{"compound": "clean Ge(001)-(2×1) surface", "system": "reaction H2S(g) → SH* + H* (dissociative adsorption) at the two atoms of one dimer (bare Ge and bare Ge), 2.56 nm² slab cell", "method": "r²SCAN+rVV10", "length of the new S-Ge bond in the product [Å]": 2.25, "length of the new H-Ge bond in the product [Å]": 1.54}